Computed values

[drift-diffusion with the PBEsol/HSE06 barrier] high-k/metal gate stack of TaC over 2.5 nm HfO2 over 0.5 nm SiO2 with 3 N incorporated in the oxygen plane and 4 V in the contact plane: threshold voltage = 0.161 V
[r²SCAN] AcGaGe [P-3m1]: calculated band gap = 0.00 eV
[r²SCAN] PtGa [Pm-3m], (110) surface: surface energy = 0.69 J/m²
[RPBE] (210) YbAuZn surface [Pnma]: barrier to splitting gaseous H2 in RPBE = 0.65 eV, energy of H2's fragments side by side in RPBE = 0.39 eV, transition-state energy for splitting H2 in RPBE = 0.65 eV